First-principles data

Within PET-OMat-S (machine-learned potential), zincblende indium(III) antimonide is found to have a Vickers hardness (empirical estimate) of 2.474 GPa, a longitudinal speed of sound in a polycrystal of 3.320 km/s, a transverse speed of sound in a polycrystal of 1.745 km/s and an elastic Debye temperature of 175.1 K. As measured, it has a Knoop hardness of 2.2 GPa (sphalerite, 25 g load), a longitudinal speed of sound of 3.8 km/s, a transverse speed of sound of 1.91 km/s (293 K) and a Debye temperature of 200 K (zincblende, 0 K).
Within DFT (PBEsol), B3 aluminum arsenide is found to have a Vickers hardness (empirical estimate) of 5.947 GPa, a longitudinal speed of sound in a polycrystal of 5.815 km/s, a transverse speed of sound in a polycrystal of 3.266 km/s and an elastic Debye temperature of 380.9 K. As measured, AlAs (F-43m) has a microindentation hardness of 4.8 GPa, a longitudinal speed of sound of 5.7 km/s (approximate, derived from GaAs/AlAs superlattice line frequencies with elastic model, along growth axis, Raman folded acoustic phonons) and a Debye temperature of 417 K (sphalerite).